Simulation summary

| compound | symmetry | system | theory | remark | result |
|---|---|---|---|---|---|
| hexagonal titanium | P63/mmc | freestanding 2.9 nm (10-11) film, 26 atomic layers, both faces Ti-terminated and cut 0.37 Å above the next layer, 300 K, current along [1-210], by projection on atomic spheres | r²SCAN | magnetic here, unlike the bulk, perhaps spuriously; functionals differ widely on its moments | G_layer/G_total (ballistic, layer 25 from the top) 4.1 %; G_layer/G_total (ballistic, layer 26 from the top) 3.1 % |
| Ag transport along the Σ11 (113)/[1-10] symmetric tilt grain boundary in face-centred cubic Rh | - | - | RPBE | the same calculation in r2SCAN missed its lab check | relative energy of substitutional Ag, referenced to the most stable Ag state there 0.00 eV; E(Ag_Rh + V_Rh pair) − E(most stable Ag state there) 1.11 eV |